Simulation summary

conversion of Ru(acac)2(CO)2* to co-adsorbed Ru(acac)(CO)2* and acac* on Ru(10-15) covered beforehand with 5.9 NH per nm², 1.69 nm² cell, acac: acetylacetonate by RPBE//rev-vdW-DF2 (remark: the layer rearranges into a higher form than its reference, and a lower one may exist; the search may have missed a lower arrangement of the layer; DFT didn't follow the whole path) → apparent activation energy relative to the gas-phase reactant 1.55 eV